| compound | space group | system | theory | result |
|---|---|---|---|---|
| intermetallic IrAgCu₂ | P2/m, No. 10 | - | WC | electronic DOS in a window of about ±0.2 eV centered on the Fermi energy 0.718 states/eV per atom; mean Fermi velocity ⟨v_F⟩ 3.804 10⁵ m/s |
| intermetallic Sr₂AgZn | P4/mmm, No. 123 | - | SG4 | electronic DOS in a window of about ±0.2 eV centered on the Fermi energy 0.866 states/eV per atom |
| intermetallic CaMg₃ | Fm3̄m, No. 225 | - | SCAN | electronic DOS in a window of about ±0.2 eV centered on the Fermi energy 0.539 states/eV per atom; mean Fermi velocity ⟨v_F⟩ 6.628 10⁵ m/s |
| ScSb | P63/mmc | at 2 GPa | r2SCAN+rVV10 | electronic DOS in a window of about ±0.2 eV centered on the Fermi energy 0.191 states/eV per atom; mean Fermi velocity ⟨v_F⟩ 5.147 10⁵ m/s |
| intermetallic Ag₄Cu | I4/mmm, No. 139 | - | DFT-LDA | electronic DOS in a window of about ±0.2 eV centered on the Fermi energy 0.275 states/eV per atom |
| intermetallic IrPt₂Al₂ | P3̄m1, No. 164 | - | vdW-DF-cx | electronic DOS in a window of about ±0.2 eV centered on the Fermi energy 0.249 states/eV per atom; Hill shear modulus 73.95 GPa; E_VRH 195.9 GPa; single-crystal elastic constant C11 296.8 GPa; single-crystal elastic constant C12 143.5 GPa; single-crystal elastic constant C13 125.3 GPa |
| Ti3Mo3Al2 | Pmm2 | on the lattice of W3Mo3Al2 | TM | electronic DOS in a window of about ±0.2 eV centered on the Fermi energy 1.297 states/eV per atom |
| ruthenium nickel germanide (RuNi₃Ge₂) | P4mm, No. 99 | - | r2SCAN meta-GGA | electronic DOS in a window of about ±0.2 eV centered on the Fermi energy 0.796 states/eV per atom; direction-averaged Drude plasma frequency 2.744 eV; intraband plasma energy for polarisation parallel to the basal plane 2.754 eV; bare c-axis plasma frequency ω_p,c 2.723 eV; directionally averaged resistivity–mean free path product 16.34 10⁻¹⁶ Ω m²; ρλ figure of merit for basal-plane transport 15.51 10⁻¹⁶ Ω m² |
| TiAl3 | P63/mmc | - | WC | electronic DOS in a window of about ±0.2 eV centered on the Fermi energy 0.620 states/eV per atom |
| intermetallic BaCaZn₂Ag₂ | P3̄m1, No. 164 | - | WC | electronic DOS in a window of about ±0.2 eV centered on the Fermi energy 0.616 states/eV per atom |
| intermetallic NiAgCu₃ | Imm2, No. 44 | -3% biaxial strain in the (001) plane | r2SCAN+rVV10 | electronic DOS in a window of about ±0.2 eV centered on the Fermi energy 0.443 states/eV per atom |
| tantalum niobium carbide (TaNb₃C₄) | Pm3̄m, No. 221 | - | HSE06 hybrid DFT | electronic DOS in a window of about ±0.2 eV centered on the Fermi energy 0.270 states/eV per atom |
| In₃GaAs₂Bi₂ | Pmm2, No. 25 | on the lattice of In3GaAs2Sb2 | GGA-PBEsol | electronic DOS in a window of about ±0.2 eV centered on the Fermi energy 0.055 states/eV per atom |
| intermetallic TaNb₂Mo₅ | I4/mmm, No. 139 | -1% biaxial strain in the (001) plane | GGA-PBEsol | electronic DOS in a window of about ±0.2 eV centered on the Fermi energy 0.532 states/eV per atom; energy relative to the unstrained structure 4.622 meV/atom; ⟨σ_∥⟩ (tension positive) -4.733 GPa |
| intermetallic Pb₇Sn₃ | C2/m, No. 12 | +1% biaxial strain in the (001) plane | DFT-LDA | electronic DOS in a window of about ±0.2 eV centered on the Fermi energy 0.481 states/eV per atom |
| HfZrNbTe6 | P3m1 | +1.6% biaxial strain in the (0001) plane | HSE03 | electronic DOS in a window of about ±0.2 eV centered on the Fermi energy 0.378 states/eV per atom |
| B2 CoGa | Pm-3m | +1% biaxial strain in the (111) plane | HSE06 hybrid DFT | electronic DOS in a window of about ±0.2 eV centered on the Fermi energy 0.282 states/eV per atom; mean Fermi velocity ⟨v_F⟩ 4.065 10⁵ m/s; energy relative to the unstrained structure 2.713 meV/atom; ⟨σ_∥⟩ (tension positive) 3.798 GPa |
| V3Mo2 | R-3m | at 12 GPa | SCAN | electronic DOS in a window of about ±0.2 eV centered on the Fermi energy 0.751 states/eV per atom |
| Mo2SiC | Imm2 | - | DFT-LDA | electronic DOS in a window of about ±0.2 eV centered on the Fermi energy 0.555 states/eV per atom; mean Fermi velocity ⟨v_F⟩ 3.855 10⁵ m/s |
| intermetallic NbAu₂ | P6/mmm, No. 191 | at 4 GPa | r2SCAN meta-GGA | electronic DOS in a window of about ±0.2 eV centered on the Fermi energy 0.282 states/eV per atom; mean Fermi velocity ⟨v_F⟩ 6.734 10⁵ m/s |
| mercury tin selenide (HgSnSe) | Cmme, No. 67 | +1% biaxial strain in the (001) plane | r2SCAN meta-GGA | electronic DOS in a window of about ±0.2 eV centered on the Fermi energy 0.114 states/eV per atom |
| C40 VSi₂ | P6₂22, No. 180 | +2% biaxial strain in the (11-20) plane | HSE06 hybrid DFT | electronic DOS in a window of about ±0.2 eV centered on the Fermi energy 0.390 states/eV per atom; energy relative to the unstrained structure 15.11 meV/atom; ⟨σ_∥⟩ (tension positive) 9.339 GPa |
| strontium oxide (SrO₄) | P2/m, No. 10 | - | TM | electronic DOS in a window of about ±0.2 eV centered on the Fermi energy 1.155 states/eV per atom |
| Heusler LiAg₂In | Fm3̄m, No. 225 | - | TM | electronic DOS in a window of about ±0.2 eV centered on the Fermi energy 0.274 states/eV per atom; mean Fermi velocity ⟨v_F⟩ 12.56 10⁵ m/s |